Simulation summary

We ran r2SCAN molecular dynamics on one impact of a neutral 25 eV H atom on a-Al2O3 with F (reconstructed) (0° incidence (along the normal), aimed 0.1 Å from the top Al atom, passing an F 1.3 Å above the top at 0.84 Å and an Al at the top at 0.10 Å, slab temperature 0 K) (remark: not checked against measurements; one trajectory, not a mean; a learned potential made the glass) and found that its number of substrate bonds left broken is 0.00.